r²SCAN+U run on MoCrO4F (P4/nmm, no. 129), (101) surface, terminated by half a layer of Cr2O4, with Mo beneath finished: out-of-plane displacement of outer oxygen atoms (positive away from the slab centre) = 0.20 Å, out-of-plane displacement of outer chromium atoms (positive away from the slab centre) = -0.22 Å
r²SCAN run on Ba3Si4P6 (P2_1/m, no. 11), (011) surface, terminated by 2 Ba, with Si beneath, from the bulk band edges finished: conduction band minimum below the vacuum level = 2.86 eV
r²SCAN with HSE06 band edges run on Nb13CuO33 (C2/m, no. 12), copper-on-niobium antisite defect (CuNb), site 4i at 0.14 0 0.97 (remark: further charges may be stable; By its imaginary polar vibration the perfect crystal would distort at 0 K, and these numbers are for the undistorted form) finished: number of unpaired spins in charge state -2 = 0.00, number of unpaired spins in charge state -3 = 1, number of unpaired spins in charge state -4 = 0.00
r²SCAN+rVV10 run on RbSb2 (C2/m, no. 12), (20-1) surface, Rb-terminated, with Sb beneath, from the bulk band edges finished: conduction band minimum below the vacuum level = 2.18 eV
r²SCAN run on MoZrGe (Pnma, no. 62), (101) surface, ZrGe-terminated, with Zr beneath finished: tensile surface stress τ averaged over in-plane directions = 0.7 N/m
HSE06 run on SrCu(OH)4·H2O (P2/c), (10-1) surface, ending in H over half a plane of O, H, H, SrO, H and 2 O, from the bulk band edges finished: conduction band minimum below the vacuum level = 1.24 eV
HSE06 run on monoclinic Ga2CaO4, (001) surface, terminated by 2 O, with O, O, Ga, Ga, CaGa and Ga beneath, from the bulk band edges finished: IP = 8.42 eV
r²SCAN with HSE06 band edges run on β-Ga2Se3 (Cc, no. 9), magnesium at the gallium position (MgGa), site 4a at 0 0.09 0 (remark: further charges may be stable) finished: ZPL of the conduction-band-to-defect transition (initial charge state 0) = 1.57 eV, relaxation energy E_rel (electron capture, initial charge 0) = 0.27 eV, avg. phonon energy (e⁻ capture at q = 0) = 30 meV, Huang–Rhys factor (lower bound) for electron capture in the 0 charge state = 9.2, classical barrier for nonradiative electron capture in the 0 charge state = 1.52 eV, emission peak energy for radiative electron capture in charge state 0 = 1.29 eV
HSE06 run on kalsilite AlKSiO4 (P31c, no. 159), (11-20) surface, O-terminated, with O and KAlSiO beneath, from the bulk band edges finished: conduction band minimum below the vacuum level = 2.02 eV
HSE06 run on wurtzite BeO (P63mc), Li on Be's site next to a vacancy of O (remark: some electrons of Li_Be–v_O(-4) may be the host's own; Li_Be–v_O(-4) has rearranged away from the named sites; Li_Be–v_O(-4) may not be converged; v_O(-3) has rearranged away from the named sites) finished: pairing energy ((Li_Be–Vac_O)′′′′ formed from Li_Be′ + Vac_O′′′, > 0 is attractive) = -1.33 eV
r²SCAN run on B2 CoGa (Pm-3m), (110) surface, ending in CoGa over CoGa finished: tensile surface stress τ averaged over in-plane directions = 3.1 N/m
r²SCAN run on zinc-blende GaP (F-43m), Cd on Ga's site next to interstitial H finished: trap level Et − Ev (2-/0) = 1.66 eV